a (010)-oriented PbSO₃ surface in P2₁/m (t_film = 8.0 Å) was studied in DFT (PBEsol), where its valence band maximum below the vacuum level equals 6.00 eV.
A substitutional As impurity at the Pb site (AsPb) in TaPbSe₂ in P-6m2 (with 25% arsenic) was studied in optB88-vdW, where its electronic DOS in a window of about ±0.4 eV centered on the Fermi energy equals 0.337 states/eV per atom.
ordered In₀.₂₅Ga₀.₇₅Se in P3m1 was studied in r²SCAN+D3(BJ), where its lattice parameter a equals 3.817 Å and its cell length c equals 16.29 Å.
a (11-20)-oriented ordered MnSe₀.₅Te₀.₅ surface in R3m (t_film = 8.5 Å) was studied in DFT (PBEsol) (remark: not the ground state), where its E_vac − E_F equals 4.82 eV.
Within DFT (PBE), a neutral Nb vacancy defect (VNb) (next to 4 As and 2 P) in ordered NbAs₀.₅P₀.₅ in Imm2 (+2% biaxial strain in the (001) plane ({001} in the parent tetragonal cell), 36-atom supercell) is found to have an average outward displacement of the defect's nearest neighbors of -0.043 Å and a largest displacement of a host atom of 0.078 Å.
Within DFT (PBEsol), a (10-10) slab of ZrS (ca. 12 Å thick) is found to have a lattice parameter a of 3.359 Å, a unit-cell parameter b of 7.002 Å, a ⟨d_NN⟩ of 2.559 Å and a distance between the outermost atomic planes of 10.73 Å.
Within PET-MAD-S 1.6 (machine-learned potential), a neutral Ga vacancy defect (VGa) in Ga₂Al₅As₇ in P1 (28-atom cell, μ_i = μ_i(pure element)) is found to have an E_f of 4.15 eV.
Within DFT (r2SCAN), ordered KBr₀.₅I₀.₅ in P4/mmm (remark: doubtful: it includes the strain energy of another functional's geometry) is found to have a formation energy from the elements of -1.88 eV per atom.
A neutral Si vacancy defect (VSi) (8-fold site) in Sr₅Si₃ in I4/mcm (supercell size: 32 atoms) was studied in DFT (PBEsol), where its average outward displacement of the defect's nearest neighbors equals 0.096 Å and its largest displacement of a host atom equals 0.155 Å.
An atomically thin sheet of VS₂ in P-3m1 (4 monolayers) was studied in rSCAN, where its E_vac − E_F equals 5.70 eV.
Within DFT (PBE), a (100)-oriented MoPtNi surface in Imm2 (t_film = 5.4 Å) is found to have an electronic DOS in a window of about ±0.2 eV centered on the Fermi energy of 0.779 states/eV per atom.
ordered LiTa₀.₅Nb₀.₅O₃ in R3 was studied in DFT (PBE), where its calculated band-gap energy equals 3.56 eV.
a (11-20)-oriented K₄ZnP₂ surface in R-3m (t_film = 5.7 Å) was studied in PBE+D3, where its valence band maximum below the vacuum level equals 2.11 eV.
Within DFT (PBEsol), a substitutional P impurity at the S site (PS) (6-fold site) in a sheet of GeBi₂S₂Te₂ (1 out of 8) (remark: doubtful: the moment doesn't fit the electron count, so bands are partly filled on this k-mesh) is found to have a calculated E_gap (HOMO-LUMO) of 0.000 eV.
a (11-20)-oriented CuPt-ordered In₀.₅Al₀.₅P surface in R3m (t_film = 4.0 Å) was studied in DFT (PBE) (remark: doubtful: it includes the strain energy of another functional's geometry), where its surface energy equals 0.57 J m-2.
Mg2CdZn2O5 in Cm was studied in SevenNet-0 (machine-learned potential), where its bulk modulus equals 114 GPa.